* BiMg2ScMo6O24 (Pc): r2SCAN volume 17 Å³/atom
* BaAg2SiSe2S2 (No. 5): r2SCAN calculated least direct gap 1.39 eV
* CoNiSb2 (No. 164): r2SCAN (remark: the magnetic order is undecided) largest atomic moment 0.49 μB, magnetisation 0.00 T, size of the spin polarisation at Fermi level 0.00 %, lead of parallel spins over the best other order -3.7 meV per magnetic atom
* AlCrO3 (No. 155): HSE06 volume 9 Å³/atom
* Co2NiPt3 (No. 65), (132) slab: r2SCAN adsorption energy of O by r2SCAN 0.27 eV
* AgSbO3 (No. 167): r2SCAN formation energy -1.1 eV/atom
* Ca3LaO4 (No. 221), (210) slab: r2SCAN surface energy 0.9 J/m2
* LiNiAl2 (No. 194): r2SCAN volume 14 Å³/atom
* Sc2Pt2SnSb (No. 115), (101) slab: r2SCAN surface energy 1.4 J/m2
* MnFeAl2 (No. 139), (100) slab: r2SCAN surface energy 1.9 J/m2
* BaReO3 (No. 221), (100) slab: r2SCAN surface energy 1.5 J/m2
* Ni31MnO32 (No. 10), V_Ni^0 defect, Ni-rich growth conditions: r²SCAN+U formation energy 1.6 eV